Within transition-state theory on r2SCAN+rVV10 (no better than guessing on published processes), the initial uptake of WF6 after the inhibitor aniline (100 Pa; a full layer wherever it stays) on bare TiN(100) versus amorphous SiO2 with 4.1 OH per nm² (precursor at 10 Pa) (remark: this method missed its lab check on sticking probabilities; first steps on ideal surfaces, not a film's selectivity; one patch of a glass that a learned potential made; the slab has a lower form; this approach missed its lab check on selectivity; uptake on TiN(100) is rough) is found to have a log10 of the uptake rate on TiN(100) over that on SiO2 at 250 °C of -7.2, a log10 of the uptake rate on TiN(100) over that on SiO2 at 400 °C of -5.3 and a log10 of the uptake rate on TiN(100) over that on SiO2 at 550 °C of -4.0.